Task: estimate the r²SCAN+rVV10 result for the etch step (*O)2Si(OH)2 + HCl(g) → (*O)2SiCl(OH) + H2O(g) (HCl replacing OH) on OH-covered SiO2 (0001) surface (α-quartz model) with 9.7 silanediol-type hydroxyls per nm², counted as OH (surface area of 1.44 nm² per cell) (remark: the saddle may be that of another motion).
Answer: Bader charge of the reacting Si atom at the transition state 3.28 e, Bader charge of the reacting O atom at the transition state -1.26 e, Bader charge of the reacting Cl atom at the transition state -0.77 e and Bader charge of the reacting H atom at the transition state 0.61 e